| Compound | Case | Functional | Remark | Result |
|---|---|---|---|---|
| a-InGaZnO (In:Ga:Zn = 2:3:1) | O atom (bonded to 2 In and 1 Ga; to 2 In, 1 Ga and 1 Zn without the defect; 2.85 Å from the defect) at an O vacancy (charge 0; the missing O was bonded to 2 In, 1 Ga and 1 Zn; nearest metals Zn at 1.4 Å, In at 1.8 Å, In at 2.3 Å, Ga at 2.7 Å and Ga at 3.8 Å) | DFT (r2SCAN) | such values missed their lab check; a learned potential made the glass | ¹⁷O C_Q 4.50 MHz; asymmetry parameter of the nuclear quadrupole interaction 0.40 |
| amorphous In-Ga-Zn oxide (In:Ga:Zn = 1:3:6) | O atom (bonded to 2 Ga and 1 Zn; 3.40 Å from the defect) at an O vacancy with one H 4.2 Å away (charge -1; as H on metal; the missing O was bonded to 1 Ga and 3 Zn; the metals nearest to the vacant site are Zn at 1.4 Å, Zn at 1.4 Å, Zn at 1.6 Å, Zn at 3.4 Å and Zn at 3.4 Å) | DFT (r2SCAN) | such values missed their lab check; a learned potential made the glass; metals trap two of the electrons, and in HSE06 such forms are almost never as stable as charge +1 | ¹⁷O C_Q 5.07 MHz; asymmetry parameter of the nuclear quadrupole interaction 0.12 |
| amorphous indium zinc oxide with an atomic In:Zn ratio of 1:3 | O atom (bonded to 1 In and 3 Zn; 2.02 Å from the defect) at interstitial H (charge +1; as a hydroxyl; nearest metals Zn at 2.2 Å, Zn at 2.3 Å, Zn at 2.5 Å, Zn at 2.7 Å and Zn at 2.7 Å) | LAK on r²SCAN geometries | such values missed their lab check; a learned potential made the glass | ¹⁷O C_Q -2.00 MHz |
| amorphous In-Ga oxide (In:Ga = 1:2) | O atom (bonded to 1 In and 2 Ga; 3.50 Å from the defect) at interstitial H (charge -1; as a hydroxyl; nearest metals Ga at 2.4 Å, In at 2.7 Å, Ga at 2.8 Å, Ga at 3.1 Å and Ga at 3.2 Å) | LAK on r²SCAN geometries | such values missed their lab check; a learned potential made the glass; metals trap two of the electrons, and in HSE06 such forms are almost never as stable as charge +1; includes a lasting rearrangement of the glass | ¹⁷O C_Q -5.20 MHz |
| amorphous indium gallium oxide with an atomic In:Ga ratio of 1:1 | O atom (bonded to 1 In and 2 Ga at 1.88 to 2.27 Å), undefected host, quenched structure no. 7 | LAK on r²SCAN geometries | such values missed their lab check; a learned potential made the glass | ¹⁷O C_Q 6.29 MHz |
| amorphous In-Ga-Zn oxide (In:Ga:Zn = 5:1:6) | O atom (bonded to 2 In and 2 Zn; 3.61 Å from the defect) at an O vacancy (charge 0; the missing O was bonded to 2 In and 2 Zn; nearest metals In at 1.7 Å, Zn at 1.7 Å, In at 2.4 Å, Zn at 2.7 Å and Zn at 3.1 Å) | HSE06 on r²SCAN geometries | such values missed their lab check; a learned potential made the glass | ¹⁷O C_Q 1.96 MHz |
| amorphous gallium zinc oxide with an atomic Ga:Zn ratio of 2:1 | O atom (bonded to 3 Ga and 1 Zn at 1.95 to 2.09 Å), undefected host, quenched structure no. 5 | r²SCAN with semicore states | such values missed their lab check; a learned potential made the glass | ¹⁷O C_Q 1.92 MHz |
| melt-quenched amorphous InGaZnO4 (quench rate 3 K/ps) | O atom (bonded to 1 In and 2 Ga; 3.52 Å from the defect) at an O vacancy with one H 3.6 Å away (charge -1; as H on metal; the missing O was bonded to 2 In and 1 Zn; the metals nearest to the vacant site are Zn at 1.4 Å, Ga at 1.5 Å, In at 2.4 Å, Zn at 2.9 Å and Zn at 3.5 Å) | LAK on r²SCAN geometries | such values missed their lab check; a learned potential made the glass; metals trap two of the electrons, and in HSE06 such forms are almost never as stable as charge +1 | ¹⁷O C_Q 5.48 MHz |
| amorphous gallium zinc oxide with an atomic Ga:Zn ratio of 1:2 | O atom (bonded to 2 Ga and 1 Zn; 3.24 Å from the defect) at an O vacancy holding two H (charge 0; as two H on metals; the missing O was bonded to 1 Ga and 3 Zn; nearest metals Ga at 1.8 Å, Zn at 2.1 Å, Zn at 2.2 Å, Zn at 3.1 Å and Zn at 3.2 Å) | LAK on r²SCAN geometries | such values missed their lab check; a learned potential made the glass; includes a lasting rearrangement of the glass | ¹⁷O C_Q 5.30 MHz |
| amorphous indium gallium oxide with an atomic In:Ga ratio of 3:1 | O atom (bonded to 2 In and 1 Ga; 2.73 Å from the defect) at interstitial H (charge -1; as H on metal; nearest metals Ga at 1.7 Å, In at 2.3 Å, Ga at 2.9 Å, Ga at 3.2 Å and In at 3.3 Å) | LAK on r²SCAN geometries | such values missed their lab check; a learned potential made the glass; usually not the lowest form at this charge | ¹⁷O C_Q 4.83 MHz |
| amorphous indium zinc oxide with an atomic In:Zn ratio of 1:2 | O atom (bonded to 2 In and 1 Zn; 3.24 Å from the defect) at an O vacancy (charge +2; the missing O was bonded to 2 In and 2 Zn; nearest metals Zn at 1.9 Å, In at 1.9 Å, Zn at 2.0 Å, In at 2.5 Å and Zn at 3.0 Å) | DFT (r2SCAN) | such values missed their lab check; a learned potential made the glass | ¹⁷O C_Q 3.93 MHz; asymmetry parameter of the nuclear quadrupole interaction 0.47 |
| amorphous indium gallium oxide with an atomic In:Ga ratio of 2:1 | O atom (bonded to 4 In at 2.07 to 2.28 Å), undefected host, quenched structure no. 6 | LAK on r²SCAN geometries | such values missed their lab check; a learned potential made the glass | ¹⁷O C_Q -2.98 MHz |
| amorphous indium gallium oxide with an atomic In:Ga ratio of 1:5 | O atom (bonded to 3 Ga; 2.68 Å from the defect) at an O vacancy (charge +2; the missing O was bonded to 3 Ga; nearest metals Ga at 2.0 Å, Ga at 2.0 Å, Ga at 2.3 Å, Ga at 2.8 Å and Ga at 3.0 Å) | DFT (r2SCAN) | such values missed their lab check; a learned potential made the glass | ¹⁷O C_Q 6.23 MHz; asymmetry parameter of the nuclear quadrupole interaction 0.19 |
| amorphous In-Zn oxide (In:Zn = 5:1) | O atom (bonded to 2 In and 1 Zn; 3.97 Å from the defect) at interstitial H (charge -1; as H on metal; nearest metals In at 1.8 Å, In at 1.9 Å, In at 2.1 Å, Zn at 3.1 Å and In at 3.4 Å) | LAK on r²SCAN geometries | such values missed their lab check; a learned potential made the glass; the structure isn't a minimum in HSE06; usually not the lowest form at this charge | ¹⁷O C_Q 4.76 MHz |
| a-InGaZnO (In:Ga:Zn = 10:1:1) | O atom (bonded to 3 In and 1 Zn; 3.10 Å from the defect) at an O vacancy with one H 2.7 Å away (charge -1; as H on metal; the missing O was bonded to 3 In; the metals nearest to the vacant site are Ga at 1.6 Å, In at 2.1 Å, In at 2.1 Å, In at 2.2 Å and In at 3.9 Å) | HSE06 on r²SCAN geometries | such values missed their lab check; a learned potential made the glass; it may ionize in a larger cell; metals trap two of the electrons, and in HSE06 such forms are almost never as stable as charge +1 | ¹⁷O C_Q 2.52 MHz |
| amorphous indium zinc oxide with an atomic In:Zn ratio of 1:1 | O atom (bonded to 1 In and 3 Zn; 2.62 Å from the defect) at interstitial H (charge +1; as a hydroxyl; nearest metals Zn at 2.5 Å, Zn at 2.5 Å, Zn at 2.5 Å, In at 2.7 Å and In at 2.8 Å) | HSE06 on r²SCAN geometries | such values missed their lab check; a learned potential made the glass; includes a lasting rearrangement of the glass | ¹⁷O C_Q 2.40 MHz |